DFT results

PET-OMAD-S (machine-learned potential) run on alpha-magnesium sulfate, at 5 gigapascals finished: isotropic shear modulus μ (Hill approximation) = 62.56 GPa, isotropic Young's modulus in the Voigt–Reuss–Hill (VRH) scheme = 154.2 GPa, ν_H = 0.233, longitudinal wave velocity of the polycrystalline aggregate = 7.489 km s⁻¹, transverse sound velocity v_t of the polycrystalline aggregate = 4.421 km s⁻¹, Debye temperature from elastic wave velocities = 668.0 K